DFT results

Task: estimate the r2SCAN+rVV10 result for the band of the bend of OH bonded to Si (mixed with the motion of the slab's own bonds; one mode per cell) at the reacting site before the step O-MoCl4* + H2O → O-MoCl3(OH)* + HCl (earlier: MoCl5 binds at O-H and loses Cl as HCl) on α-cristobalite SiO2(101) with 4.9 single silanols per nm² (1.6 nm² cell).
Answer: share of the named motion in the band 65 %

Q: What does r2SCAN+rVV10 give for the band of the scissor of CH2 bonded to C and N (mixed with the umbrella of CH3 bonded to N; the lower in wavenumber of 2 such; one mode per cell) at the reacting site after the step Hf(NEtMe)4 → Hf(NEtMe)3* + NEtMe* on bare β-Si3N4(0001) (1.5 nm² cell) (remark: the product may have lower forms)?
A: The share of the named motion in the band is 54 %.